Calculations on γ-InSe (R3m) doped with Ge on 6.25% of the In sites (1.1×10²¹ cm⁻³) (bulk layered crystal, periodic array of neutral dopants, site beside 3 Se and 1 In (in its layer's upper half, along z), at the undoped r2SCAN+rVV10 lattice, site symmetry 3m) with r2SCAN+rVV10 (remark: not checked against measurements; another form is close in energy, and other methods may prefer it) yield a strain along the c axis if the cell were allowed to relax of -0.226 %, a relative change in lattice parameter perpendicular to c at zero stress of -0.066 %, a doping-induced linear strain coefficient β (ε = βN) of -1.12 Å^3 and a calculated Eg(strained) − Eg(unstrained) for the dopant-induced lattice strain alone of -0.002 eV.